Computed values

Task: estimate the DFT-PBEsol result for Fe3Co2 (Fmmm) (+1.5% biaxial strain in the (001) plane).
Answer: maximum first-shell bond length around cobalt 2.450 Å and ε_⊥ (normal to the (001) plane) -1.093 %

Task: estimate the DFT-PBE result for intermetallic CoNiAl (Cm, #8) (-1% biaxial strain in the (001) plane).
Answer: maximum first-shell bond length around cobalt 3.115 Å and ε_⊥ (normal to the (001) plane) 1.055 %

Task: estimate the DFT-PBEsol result for scandium rhodium cobalt phosphide (ScRh3Co3P4) (Pm, #6) (-1.2% uniaxial strain along [010]).
Answer: maximum first-shell bond length around cobalt 2.802 Å and mean ε_trans 0.386 %

Task: estimate the DFT-PBEsol result for MnFePtCo5 (Pmmm).
Answer: maximum first-shell bond length around cobalt 2.633 Å

Q: What does DFT-PBEsol give for hafnium cobalt nickel silicide (Hf2CoNi3Si4) (C222, #21) (-2% uniaxial strain along [100])?
A: The maximum first-shell bond length around cobalt is 2.229 Å and the mean ε_trans is 0.556 %.

Task: estimate the DFT (LDA) result for TiVCo2Si2 (P21/m) (-2% biaxial strain in the (001) plane).
Answer: maximum first-shell bond length around cobalt 2.291 Å and ε_⊥ (normal to the (001) plane) 1.675 %

Q: What does DFT (LDA) give for cobalt nickel silicide (Co3NiSi8) (Cmmm, #65) (+0.5% biaxial strain in the (001) plane)?
A: The maximum first-shell bond length around cobalt is 2.305 Å and the ε_⊥ (normal to the (001) plane) is -0.428 %.

Task: estimate the DFT-PBEsol result for intermetallic LaCoAl4 (Pmma, #51) (-0.8% uniaxial strain along [001]).
Answer: maximum first-shell bond length around cobalt 2.555 Å and mean ε_trans 0.161 %

Q: What does DFT-PBEsol give for Co2Ge (Pnma) (+2% biaxial strain in the (010) plane)?
A: The maximum first-shell bond length around cobalt is 2.817 Å and the ε_⊥ (normal to the (010) plane) is -1.834 %.

Task: estimate the DFT-PBEsol result for CoNiGeSi (Pmc2_1, #26) (-4.5% uniaxial strain along [100]).
Answer: maximum first-shell bond length around cobalt 2.379 Å and mean ε_trans 1.874 %

Task: estimate the DFT-r2SCAN result for intermetallic Co2TiAl4 (Cm, #8) (-2.25% uniaxial strain along [001]).
Answer: maximum first-shell bond length around cobalt 3.136 Å and mean ε_trans 0.791 %

Task: estimate the DFT-PBE result for Mn3Co3Sn2 (Amm2) (-3% biaxial strain in the (001) plane).
Answer: maximum first-shell bond length around cobalt 3.003 Å and ε_⊥ (normal to the (001) plane) 2.840 %

Task: estimate the DFT-PBEsol result for Fe2Co3PtNi6 (Pm) (-1% biaxial strain in the (010) plane).
Answer: maximum first-shell bond length around cobalt 2.585 Å and ε_⊥ (normal to the (010) plane) 1.236 %

Q: What does DFT-PBE give for lanthanum yttrium cobalt phosphide (LaYCo4P4) (C2/m, #12) (-1% biaxial strain in the (001) plane)?
A: The maximum first-shell bond length around cobalt is 2.315 Å and the ε_⊥ (normal to the (001) plane) is 0.496 %.

Task: estimate the DFT-PBE result for W2CoPtP2 (Pmn21).
Answer: maximum first-shell bond length around cobalt 2.192 Å

Q: What does DFT-PBE give for Fe2Co2PtNi7 (Pmm2) (+4.5% biaxial strain in the (001) plane)?
A: The maximum first-shell bond length around cobalt is 2.659 Å and the ε_⊥ (normal to the (001) plane) is -5.806 %.